When a Zr dopant on a Nb site (Zr(Nb)) in sulvanite Cu₃NbS₄ is calculated with r2SCAN, against HSE06's band edges, the acceptor transition level relative to the valence band maximum is 0.23 eV, the depth ΔE of the deepest defect level from the closer of E_c and E_v is 0.23 eV, the E_peak of the acceptor emission is 2.38 eV and the classical capture barrier is 69.04 eV.

When a N dopant on a S site (N(S)) in CdMgS₄Zn₂ [P4̄m2, tetragonal] is calculated with r2SCAN, against HSE06's band edges, the acceptor transition level relative to the valence band maximum is 0.76 eV and the depth ΔE of the deepest defect level from the closer of E_c and E_v is 0.76 eV.

When a Na dopant on a Cd site (Na(Cd)) in Al₄Cd₅In₆S₂₀ [I4̄, tetragonal] is calculated with r2SCAN+rVV10, against HSE06's band edges, the acceptor transition level relative to the valence band maximum is 0.67 eV and the depth ΔE of the deepest defect level from the closer of E_c and E_v is 0.67 eV.

We ran r2SCAN, against HSE06's band edges on a Zn dopant on a Ga site (Zn(Ga)) in GaO₂Rb [I4̄2d, tetragonal] and found that its acceptor transition level relative to the valence band maximum is 1.91 eV and its depth ΔE of the deepest defect level from the closer of E_c and E_v is 1.91 eV.

When a Mg dopant on a Sc site (Mg(Sc)) in AgCl₄Sc [Cmmm, orthorhombic] is calculated with r2SCAN, against HSE06's band edges, the acceptor transition level relative to the valence band maximum is 0.82 eV, the depth ΔE of the deepest defect level from the closer of E_c and E_v is 0.82 eV, the E_peak of the acceptor emission is 1.87 eV and the classical capture barrier is 1.53 eV.

When N on O's site in Cu2GaAlO4 [C2/c] is calculated with r2SCAN, against HSE06's band edges, the acceptor transition level relative to the valence band maximum is 0.60 eV, the depth ΔE of the deepest defect level from the closer of E_c and E_v is 0.60 eV, the E_peak of the acceptor emission is 2.23 eV and the classical capture barrier is 8.10 eV.

When a N dopant on an O site (N(O)) in As₂Ga₄O₉ [Pbam, orthorhombic] is calculated with r2SCAN, against HSE06's band edges, the acceptor transition level relative to the valence band maximum is 1.85 eV and the energy depth of the deepest N-related level is 1.85 eV.

When interstitial F in thortveitite (Sc2Si2O7) [C2/m] is calculated with r2SCAN, against HSE06's band edges, the acceptor transition level relative to the valence band maximum is 1.75 eV and the depth ΔE of the deepest defect level from the closer of E_c and E_v is 1.75 eV.